{"formula": "TiO₂ (anatase, 16 f.u.) with Ti partially replaced by 1 Mg and 2 Sb", "case": "minimum-energy configuration among those examined, symmetry C2, at zero applied stress, ideal anatase axes ordered a ≤ b", "xc": "PBEsol on r²SCAN+rVV10 geometries", "remark": "not checked against measurements", "mean Born effective charge Z*aa of Mg [e]": 2.49, "mean Mg BEC along b [e]": 2.49, "mean Born effective charge Z*cc of Mg [e]": 2.33, "mean Born effective charge Z*aa of O [e]": -2.92, "mean O BEC along b [e]": -2.92, "mean Born effective charge Z*cc of O [e]": -2.61}